Simulation summary

The reaction Ru(EtCp)2 → C14H17Ru* + H* (by C-H scission, with the H going to the surface's O; Ru(EtCp)2 = bis(ethylcyclopentadienyl)ruthenium) at a full inhibitor layer of butanethiol (bound by BuSH → C4H9S* + ½ H2; 5.7 per nm²), less one molecule per cell, on O-precovered Ru(0001) (θ = 0.25 ML, hcp hollows, 2×2 structure) (1.76 nm² supercell, gas pressure 10 Pa) was studied in transition-state theory on optB88-vdW//r²SCAN+rVV10 (remark: not checked against measurements; from a constrained structure, not a true saddle; the final products' energy is unknown; the inhibitors move aside, over an unknown barrier; the reference layer relaxed to a lower form; with estimated vibrations), where its log10(r_net / s⁻¹) per site at 150 °C, competing reactions neglected equals -34.7, its log10(r_net / s⁻¹) per site at 250 °C, competing reactions neglected equals -28.2 and its log10(r_net / s⁻¹) per site at 350 °C, competing reactions neglected equals -23.8.
Within transition-state theory on rev-vdW-DF2//r²SCAN+rVV10, the reaction [C4H11O3Si]* + Mo(CO)6 → [C4H11O3Si]Mo(CO)5* + CO at a full inhibitor layer of butyltrihydroxysilane (bound by Si(nBu)(OH)3 → SiC4H11O3* + ½ H2; 5.6 per nm²), less one molecule per cell, on TiN (100), bare (1.78 nm² supercell, gas pressure 10 Pa) (remark: not checked against measurements; a higher saddle may lie on the way; a structure isn't fully relaxed; from a constrained structure, not a true saddle; its electronic state is in doubt; the separated products may be too high; with estimated vibrations) is found to have a log10(r_net / s⁻¹) per site at 150 °C, competing reactions neglected of -34.0, a log10(r_net / s⁻¹) per site at 250 °C, competing reactions neglected of -27.8 and a log10(r_net / s⁻¹) per site at 350 °C, competing reactions neglected of -23.7.
Within optB88-vdW//r²SCAN+rVV10, the reaction Ru(tmm)(CO)3 → RuC7H6O3* (in which the surface's O-H bond parts; Ru(tmm)(CO)3 = tricarbonyl(trimethylenemethane)ruthenium) on hydroxylated hexagonal La2O3(0001) (10.0 OH/nm²) (1.20 nm² supercell) (remark: not checked against measurements; the slab has a lower form; the surface has many forms, and lower ones may exist) is found to have a ΔE_rxn (separated reactants → adsorbed products) of -1.17 eV.
Within transition-state theory on optB88-vdW//r²SCAN+rVV10, the reaction Mo(NMe2)4 → Mo(NMe2)3* + NMe2* (Mo(NMe2)4 = tetrakis(dimethylamido)molybdenum) at a full inhibitor layer of aniline (bound by aniline → C6H6N* + ½ H2; 2.7 per nm²), less one molecule per cell, on clean (110) facet of W (1.48 nm² supercell, gas pressure 10 Pa) (remark: not checked against measurements; a higher saddle may lie on the way; its electronic state is in doubt; the product can fall back, so it assumes a further step that takes 1 s; with estimated vibrations) is found to have a log10(r_net / s⁻¹) per site at 150 °C, competing reactions neglected of -13.8, a log10(r_net / s⁻¹) per site at 250 °C, competing reactions neglected of -14.6 and a log10(r_net / s⁻¹) per site at 350 °C, competing reactions neglected of -15.1.
Within transition-state theory on HSE06-D3(BJ)//r²SCAN+rVV10, the reaction MoCl5 → MoCl4* + Cl* at a full inhibitor layer of acetylacetone (enol) (bound by Hacac + OH* → C5H7O2* + H2O; 3.3 per nm²), less one molecule per cell, on amorphous HfO2 with 6.7 OH per 100 Å² of surface (1.19 nm² supercell, gas pressure 10 Pa) (remark: not checked against measurements; from a constrained structure, not a true saddle; its electronic state is in doubt; one patch of a glass that a learned potential made; other bonds change too; the inhibitors move aside, over an unknown barrier; the product can fall back, so it assumes a further step that takes 1 s; the top may be a constrained point on the way into the layer; with estimated vibrations) is found to have a log10(r_net / s⁻¹) per site at 250 °C, competing reactions neglected of 4.0 and a log10(r_net / s⁻¹) per site at 400 °C, competing reactions neglected of 1.7.
Within transition-state theory on r²SCAN+rVV10, the reaction [C4H11O3Si]H* + Hf(NMe2)4 → [C4H11O3Si]Hf(NMe2)3* + HNMe2 (Hf(NMe2)4 = tetrakis(dimethylamido)hafnium) at a full inhibitor layer of butyltrihydroxysilane (bound by Si(nBu)(OH)3 → SiC4H11O3* + ½ H2; 5.4 per nm²) on clean (111) facet of Cu (1.48 nm² supercell, gas pressure 10 Pa) (remark: not checked against measurements; from a constrained structure, not a true saddle; the final products' energy is unknown; the reference layer relaxed to a lower form; with estimated vibrations) is found to have a log10(r_net / s⁻¹) per site at 150 °C, competing reactions neglected of -55.1, a log10(r_net / s⁻¹) per site at 250 °C, competing reactions neglected of -45.6 and a log10(r_net / s⁻¹) per site at 350 °C, competing reactions neglected of -39.1.
The reaction [C8H17O3P]H* + HfCp(NMe2)3 → [C8H17O3P]Hf(C5H5)(NMe2)2* + HNMe2 (HfCp(NMe2)3 = (cyclopentadienyl)tris(dimethylamido)hafnium) at a full inhibitor layer of octylphosphonic acid (bound by OctPO3H2 + OH* → PC8H18O3* + H2O; 4.1 per nm²) on amorphous SiO2 with 4.1 OH per 100 Å² of surface (1.45 nm² supercell) was studied in HSE06-D3(BJ)//r²SCAN+rVV10 (remark: not checked against measurements; from a constrained structure, not a true saddle; one patch of a glass that a learned potential made; the slab has a lower form), where its apparent activation energy relative to the separated reactants equals 4.25 eV and its activation energy from the adsorbed state equals 4.93 eV.
The reaction C4H11OSi* → CH3* + C3H8OSi* at a full inhibitor layer of methoxytrimethylsilane (bound by SiMe3(OMe) → SiC4H11O* + ½ H2; 2.6 per nm²) on bare Mo(110) (1.54 nm² cell) was studied in optB88-vdW//r²SCAN+rVV10 (remark: r2SCAN+rVV10 missed its lab check on layers' densities and losses; other bonds change too; the products may lie far above their lowest places), where its ΔE_rxn to the adsorbed products equals 0.29 eV.